DFT results

[RPBE] PtGaGe (space group F-43m, cubic), (111) surface plane: adsorption energy of CH3 by RPBE = 0.62 eV
[RPBE] CuCo2PdTe6 (space group P-31m), (0001) surface: adsorption energy of CH3 by RPBE = 0.87 eV